Task: estimate the r²SCAN result for a C_Ge-N_Ge pair in Ge-I.
Answer: (0/−1) defect level above the top of the valence band 0.20 eV, (−1/−2) defect level above the top of the valence band 0.28 eV and (−2/−3) defect level above the top of the valence band 0.43 eV

Q: What does r²SCAN give for the (110) surface of Zr2S [Pnnm] (ending in Zr2S over Zr)?
A: The E_vac − E_F is 3.77 eV.

Q: What does r²SCAN with HSE06 band edges give for Cl_O in La₃GaO₆ [Cmc2₁, #36] (4a (0, 0.45, 0.7), allowed μ_i giving the lowest defect ΔH_f)?
A: The defect formation energy at mid-gap is 1.02 eV.

Q: What does r²SCAN+rVV10 give for a (110)-oriented C₈H₁₄N₂O₉Sr surface [C2/c, #15] (top layer a half-occupied layer of O, then HN)?
A: The height of occupied surface states above the valence-band maximum (VBM) is 0.14 eV, the energy separation of unfilled surface states below the conduction-band bottom is 1.03 eV and the directionally averaged tensile surface stress is 0.2 N/m.